Calculated properties

compound & case & functional & interatomic distance R(In-F) for the bond cleaved during the reaction [Å] & In-F Mayer bond order (bond broken by the reaction) & interatomic distance R(H-Si) for the bond cleaved during the reaction [Å] & H-Si Mayer bond order (bond broken by the reaction) & separation of the indium and silicon atoms between which the reaction forms a bond [Å] & Mayer bond order for the indium–silicon bond established in the course of the reaction \\
\hline
product complex in the In(SiHCl$_{2}$)F$_{2}$ + HF silylation channel of the gas-phase InF$_{3}$ + SiH$_{2}$Cl$_{2}$ reaction & singlet state & ωB97X-D3(BJ) & 2.34 & 0.28 & 4.14 & 0.00 & 2.51 & 0.90 \\